Simulation summary

Within r2SCAN, Ti at the symmetric Σ3 (111)[1-10] tilt GB in body-centered cubic Mo (substituting for Mo, 2.91 solute atoms per nm²) (remark: the solute's site lies off the boundary plane) is found to have a shortest titanium-molybdenum distance of 2.68 Å, a net Bader charge of the Ti solute atom of 1.20 e and an additional expansion perpendicular to the boundary plane vs. the clean boundary of 0.00 Å.